Calculated properties

Sr2SiO4 [I4/mmm] was studied in rigid-ion Morse (force field), where its elastic constant C44 equals 51.53 GPa, its Poisson's ratio (Hill average) equals 0.320, its longitudinal speed of sound in a polycrystal equals 6.346 km/s, its transverse speed of sound in a polycrystal equals 3.267 km/s and its elastic Debye temperature equals 469.5 K.